Calculated properties

formula & symmetry & system & functional & magnetic-ion share of the DOS at whichever edge of that gap has the smaller share [%] \\
\hline
rock-salt manganese sulfide & - & - & PBEsol+DMFT at 600 K & 0.0 \\
Ni1 O3 V1 & P-1 & double counting: following, kelvin: 600 & PBEsol+DMFT at 600 K & 81 \\
Ca2CrO4 & Cmce & double counting: following, kelvin: 600 & PBEsol+DMFT at 600 K & 0.0 \\
alpha-cobalt metavanadate & C2/m & double counting: following, kelvin: 600 & PBEsol+DMFT at 600 K & 5 \\
As2 Co1 O7 & C2 & double counting: following, kelvin: 600 & PBEsol+DMFT at 600 K & 67 \\
Mg1 O6 Si2 V1 & C2/c & - & PBEsol+DMFT at 600 K & 10 \\
Ni2 O5 Sr3 & Immm & double counting: following, kelvin: 600 & PBEsol+DMFT at 600 K & 49 \\
As3 Cr1 Li2 Mn2 & R-3m & double counting: following, kelvin: 600 & PBEsol+DMFT at 600 K & 0.0 \\
MnSc2GaO6 & P-6m2 & double counting: following, kelvin: 600 & PBEsol+DMFT at 600 K & 63 \\
Bi3Mn2Sb3O14 & R-3m & - & PBEsol+DMFT at 600 K & 2 \\
pyrite-type manganese diselenide & - & double counting: following, kelvin: 600 & PBEsol+DMFT at 600 K & 12 \\
NiPS$_{3}$ (nickel phosphorus trisulfide) & C2/m & - & PBEsol+DMFT at 600 K & 33 \\
KNiO2 & C2/m & double counting: following, kelvin: 600 & PBEsol+DMFT at 600 K & 46 \\
Mn1 O1 P1 Y1 & P4/nmm & double counting: following, kelvin: 600 & PBEsol+DMFT at 600 K & 46 \\
FeO2 & Pa-3 & double counting: following, kelvin: 600 & PBEsol+DMFT at 600 K & 0.0 \\
FeS (iron(II) sulfide) & P4$_{2}$/mnm & double counting: following, kelvin: 600 & PBEsol+DMFT at 600 K & 0.0 \\
ZrMoBr2Cl6 & P2 & double counting: following, kelvin: 600 & PBEsol+DMFT at 600 K & 0.0 \\
Cs1 Mo1 P2 S7 & C2 & double counting: following, kelvin: 600 & PBEsol+DMFT at 600 K & 62 \\
o-yttrium manganite & - & double counting: following, kelvin: 600 & PBEsol+DMFT at 600 K & 65 \\
CuO (cupric oxide) & P4$_{2}$/mmc & double counting: following, kelvin: 600 & PBEsol+DMFT at 600 K & 48 \\
Sr2Mn2ZnAs2O2 & I4/mmm & double counting: following, kelvin: 600 & PBEsol+DMFT at 600 K & 27 \\
Cr1 S3 Th1 & Pnma & double counting: following, kelvin: 600 & PBEsol+DMFT at 600 K & 52 \\
La1 Mn1 O1 P1 & P4/nmm & double counting: following, kelvin: 600 & PBEsol+DMFT at 600 K & 28 \\
Br6 Ni2 Pd1 & P-3m1 & double counting: following, kelvin: 600 & PBEsol+DMFT at 600 K & 34 \\
Ba4CoTaO8 & Cmmm & - & PBEsol+DMFT at 600 K & 12 \\
cubic perovskite strontium manganite & - & double counting: following, kelvin: 600 & PBEsol+DMFT at 600 K & 58 \\
beta-manganese dioxide & P4$_{2}$/mnm & double counting: following, kelvin: 600 & PBEsol+DMFT at 600 K & 58 \\
Ga1 In2 Mn1 O6 & R3m & double counting: following, kelvin: 600 & PBEsol+DMFT at 600 K & 61 \\
Mn2 O5 Sr2 & Pbam & double counting: following, kelvin: 600 & PBEsol+DMFT at 600 K & 60 \\
lanthanum ferrite perovskite & Pnma & - & PBEsol+DMFT at 600 K & 38 \\
FeAl2O4 & I41/amd & - & PBEsol+DMFT at 600 K & 78 \\
Cl5 Cs2 Mn1 & P4/mmm & double counting: following, kelvin: 600 & PBEsol+DMFT at 600 K & 41 \\